First-principles data

CaLuCuSe3 (space group Cmcm) | DFT-r2SCAN | computed bandgap: 1.4 eV
CrSi4P4 (space group P1) | DFT-r2SCAN | logarithmic derivative of the magnetic moment with respect to volume: 1.29 | bulk modulus B: 100 GPa
yttrium molybdenum oxide YMo16O44 (space group P1) | r2SCAN+U shifted to the HSE06 gap | computed onset energy in excess of the band gap Eg: 0.57 eV | direct absorption edge (α = 10 μm⁻¹): 1.82 eV | direct contribution to the absorption coefficient at 589 nm: 37 per μm | ideal solar conversion efficiency of a 0.5 micron thick PV cell without phonon-assisted absorption: 18.1 %
thallium silver uranium telluride Tl2Ag2UTe4 (space group C2/m) | r2SCAN+rVV10 | principal EFG component Vzz at the Tl site: 4.06 ×10²¹ V/m² | EFG asymmetry (Tl): 0.57 | principal EFG component Vzz at the Ag site: -0.93 ×10²¹ V/m² | EFG asymmetry (Ag): 0.62
MnCr2Se3S (space group Cm) | DFT-r2SCAN | hole effective mass at 30° from the normal to the ab plane: 0.96 m_0 | b-axis hole effective mass: 1.6 m_0 | hole effective mass along a direction 11° from [10−1]: 1.8 m_0
IrPTe (space group Pbca) | DFT-r2SCAN | Te 5p PDOS per atom integrated over occupied states: 4.0 | normalized first moment of the occupied Te 5p projected density of states about the VBM: -3.98 eV
LaAu4ZnAl2 intermetallic (space group R-3m) | DFT-r2SCAN | shear elastic modulus: 35.2 GPa | modulus of elasticity: 95.1 GPa | Poisson's ratio σ: 0.35 | D_calc: 11.3 g/cc | bulk modulus B: 105 GPa | universal anisotropy index A^U: 0.99
barium gallium aluminum oxide BaGaAlO4 (space group C2) | r2SCAN with spin–orbit coupling | r²SCAN energy gap with spin-orbit interaction: 4.30 eV
iridium vanadium selenide IrVSe4 (space group Cm) | r2SCAN+rVV10 | second-order elastic constant C44: 43.3 GPa | second-order elastic constant C55: 15.4 GPa | second-order elastic constant C66: 27.2 GPa | second-order elastic constant C15: -5.3 GPa | second-order elastic constant C25: -9.3 GPa | second-order elastic constant C35: -35.3 GPa
Ta4NiRh intermetallic (space group I422) | DFT-r2SCAN | real part of the dielectric function at 633 nm: -2.1 | imaginary relative permittivity (2nk) at 633 nm: 30
Fe3Sn intermetallic (space group Pm-3m) | DFT-r2SCAN | DOS at EF with SOC: 0.41 per eV per atom
Ca2Au2Bi intermetallic (space group Cmmm) | r2SCAN+rVV10 | Au 5d PDOS per atom integrated over occupied states: 9.8 | DOS-weighted average of E − EF over occupied Au 5d states: -4.79 eV | Bi 6s PDOS per atom integrated over occupied states: 1.9 | DOS-weighted average of E − EF over occupied Bi 6s states: -10.99 eV | Bi 6p PDOS per atom integrated over occupied states: 4.2 | DOS-weighted average of E − EF over occupied Bi 6p states: -2.46 eV
ordered CaZr0.5Ti0.5O3 (space group P21/c) | DFT-r2SCAN | m*_DOS (electrons): 1.3 m_0 | effective DOS Nc (T = 300 K): 3.9e+19 cm⁻³ | energy separation between the two lowest conduction bands: 0.04 eV | hole effective mass: 3.6 m_0 | DOS effective mass m*_DOS (holes): 5.7 m_0 | Nv at 300 K: 3.4e+20 cm⁻³
Rb3LaSm2S6 (space group C2/m) | DFT-HSE06 (remark: 4f levels left out) | computed bandgap: 3.3 eV
Ce2Ni2In (space group P4/mbm) | DFT-r2SCAN | E_form: -0.5 eV/atom
barium palladium germanide Ba2PdGe6 (space group P-3m1) | DFT-r2SCAN | ωp: 3.32 eV | rms Fermi velocity ⟨v_F²⟩^(1/2): 6.30 ×10⁵ m/s | resistivity–mean free path product (ρλ): 30.0 ×10⁻¹⁶ Ω m² | lowest plasma frequency ωp: 3.12 eV | maximum plasma frequency: 3.42 eV | product of bulk resistivity and mean free path (ρ0λ) along the optimal axis: 28.1 ×10⁻¹⁶ Ω m²
MnAu4Al2 intermetallic (space group I4/mmm) | DFT-r2SCAN | computed bandgap: 0.0 eV
ordered K0.5Li0.5CuSe (space group P-3m1) | DFT-r2SCAN | E_form: -0.8 eV/atom
Mg7Au intermetallic (space group Fm-3m), 197Au Mössbauer spectroscopy | DFT-r2SCAN | quadrupole splitting ΔEQ of Au: 0.00 mm/s
Dion–Jacobson layered perovskite RbCa2Ta3O10 | DFT-r2SCAN | B/G: 2.89 | longitudinal acoustic velocity: 4.90 km/s | transverse speed of sound: 2.39 km/s | Debye velocity: 2.68 km/s | θD: 328 K | minimum phonon thermal conductivity: 0.91 W/m-K
Rb2CrCl4F2 (space group Fmmm) | r2SCAN+U+rVV10 | magnetization M: 0.0 μ_B/atom
cubic double perovskite Sr2MgTeO6 (space group Fm-3m) | DFT-r2SCAN | O NQR frequency ν_NQR (highest line): 1.86 MHz
Hf3Ni2IrGa3 intermetallic (space group P-62m) | DFT-r2SCAN | minimum Ni–Ga interatomic distance: 2.54 Å | minimum Ir–Ga interatomic distance: 2.57 Å | minimum Hf–Ni interatomic distance: 2.72 Å
sodium iron oxide Na3FeO4 (space group P2/c) | r2SCAN+U | valence-band separation Ev1 − Ev2 within the VBM spin channel: 0.00 eV
La4AsTe2S (space group P2/m) | r2SCAN+rVV10 | ε2^inter(3 eV): 5.2 | ε2^inter(5 eV): 8.0
ScCu4ZnGa2 intermetallic (space group R-3m) | DFT-r2SCAN | size of the Zn NMR quadrupolar coupling CQ: 0.428 MHz | Zn NQR frequency ν_NQR (highest line): 0.128 MHz | principal EFG component Vzz at the Ga site: 6.67 ×10²¹ V/m² | EFG asymmetry (Ga): 0.00 | size of the Ga NMR quadrupolar coupling CQ: 27.6 MHz | Ga NQR frequency ν_NQR (highest line): 13.8 MHz
calcium silver fluoride CaAgF3 (space group Cmmm) | DFT-r2SCAN | first-order pressure coefficient of the electronic gap: 28.5 meV/GPa | computed slope of Eg versus the natural logarithm of volume: -1.53 eV | computed dE_g^dir/d ln V: -0.48 eV | bulk modulus B: 53.8 GPa
gallium thorium bromide Ga2ThBr6 (space group Pnnm) | r2SCAN+rVV10 | energy spacing of the two uppermost valence bands: 0.46 eV
Y2Ti2Co15 (space group R-3m) | DFT-r2SCAN | magnetization: 1.00 T | DOS spin polarization at EF: -40 %
manganese titanium sulfide MnTi5S10 (space group P-3m1) | r2SCAN+rVV10 | minimum Ti–S interatomic distance: 2.39 Å | minimum Mn–S interatomic distance: 2.50 Å
K2C3O3N3H (space group Cmcm) | DFT-r2SCAN | shear elastic modulus: 15.0 GPa | modulus of elasticity: 39.3 GPa | Poisson's ratio σ: 0.31 | D_calc: 2.30 g/cc | bulk modulus B: 29.6 GPa | universal anisotropy index A^U: 6.4
Mn3Cr2Nb(PO4)6 (space group P1) | r2SCAN+U | minimum P–O interatomic distance: 1.48 Å | minimum Mn–O interatomic distance: 1.88 Å | minimum Nb–O interatomic distance: 1.88 Å | minimum Cr–O interatomic distance: 1.98 Å